| crystal | symmetry | case | theory | result | experiment |
|---|---|---|---|---|---|
| CuLaSrO4 | #65 | -2.4% biaxial strain in the (001) plane | DFT (r2SCAN) | unit-cell parameter a 5.289 Å; lattice parameter b 12.30 Å; cell parameter along the c axis 5.529 Å; density ρ 6.540 g cm⁻³; average nearest-neighbour interatomic distance 2.082 Å; shortest La–X distance (X in the first shell) 2.312 Å | - |
| 1T-NiTe2 | P-3m1 | +1% biaxial strain in the (0001) plane | PBE+D3(BJ) | unit-cell parameter a 3.878 Å; cell parameter along the c axis 5.054 Å; density ρ 7.919 g cm⁻³; average nearest-neighbour interatomic distance 2.586 Å; shortest Te–X distance (X in the first shell) 2.586 Å; largest Te–ligand distance in the first coordination shell 2.586 Å | unstrained NiTe2 (CdI2 type, P-3m1): a = 3.854 Å, density = 7.52 g/cm³ (X-ray density, second preparation, X-ray powder diffraction) |
| Sn2CdMgO6 | #146 | at 10 GPa | DFT (PBEsol) | unit-cell parameter a 5.324 Å; cell parameter along the c axis 13.93 Å; density ρ 6.851 g cm⁻³; average nearest-neighbour interatomic distance 2.035 Å; shortest O–X distance (X in the first shell) 2.017 Å; largest O–ligand distance in the first coordination shell 2.157 Å | - |
| NiPtRu2 | #10 | at 6 GPa | DFT (PBE) | unit-cell parameter a 4.568 Å; lattice parameter b 2.674 Å; cell parameter along the c axis 4.618 Å; density ρ 14.19 g cm⁻³; average nearest-neighbour interatomic distance 2.647 Å; shortest Ni–X distance (X in the first shell) 2.647 Å | - |
| ordered GeS0.25Se0.75 | #6 | +1% uniaxial strain along [100] | r2SCAN+rVV10 | unit-cell parameter a 4.565 Å; lattice parameter b 3.742 Å; cell parameter along the c axis 10.86 Å; density ρ 5.011 g cm⁻³; average nearest-neighbour interatomic distance 2.503 Å; shortest Ge–X distance (X in the first shell) 2.416 Å | - |
| MgFeO3 | R-3 | -1% uniaxial strain along [0001] | DFT (PBEsol) | unit-cell parameter a 4.913 Å; cell parameter along the c axis 13.44 Å; density ρ 4.546 g cm⁻³; average nearest-neighbour interatomic distance 1.895 Å; shortest Fe–X distance (X in the first shell) 1.868 Å; largest Fe–ligand distance in the first coordination shell 1.877 Å | - |
| IrWO6 | #123 | +2.4% uniaxial strain along [001] | DFT (r2SCAN) | unit-cell parameter a 5.343 Å; cell parameter along the c axis 3.867 Å; density ρ 7.102 g cm⁻³; average nearest-neighbour interatomic distance 1.898 Å; shortest W–X distance (X in the first shell) 1.884 Å; largest W–ligand distance in the first coordination shell 1.933 Å | - |
| WSeTe | #187 | - | rev-vdW-DF2 | unit-cell parameter a 3.415 Å; cell parameter along the c axis 13.62 Å; density ρ 9.430 g cm⁻³; average nearest-neighbour interatomic distance 2.644 Å | - |